First-principles data

a-InGaZnO (In:Ga:Zn = 4:2:3), O atom (bonded to 2 In and 1 Ga at 1.82 to 2.15 Å), pristine, quenched model 4 / r2SCAN (remark: such values missed their lab check; a learned potential made the glass) / nuclear quadrupole coupling constant C_Q of ¹⁷O 4.47 MHz / η (EFG) 0.46
the gas-phase dissociation Ge(O)Me⁻ → GeMe⁻ + O / ωB97M-V//ωB97X-D3(BJ) (remark: not checked against measurements) / dissociation energy D_0 5.91 eV
Pca2₁ Hf0.5Zr0.5O2 with 6.25% Ga on cation sites, compensated by vacancies on 1.56% of O sites, film orientation (111), biaxial strain +2%, one Hf15Zr15Ga2O63 SQS, switching path: uniform, polar ↔ spacer layer swap / r²SCAN+rVV10 (remark: this method missed its lab check; probably an upper bound; real films switch at far lower fields) / intrinsic coercive field for forward switching, from the steepest slope of the energy path 8.5 MV/cm / intrinsic switching field from the maximum slope of the energy path, backward 2.4 MV/cm
diamond cubic Si, interstitial As atom (As_i), q = +1, n_def = 1 × 10²⁰ cm⁻³, no scattering by free carriers / r²SCAN + T-matrix and Boltzmann transport (remark: this method missed its lab check on dopants that give free carriers) / lattice thermal conductivity κL at 300 K with the defect modeled as a massless force-constant perturbation 71.7 W m⁻¹ K⁻¹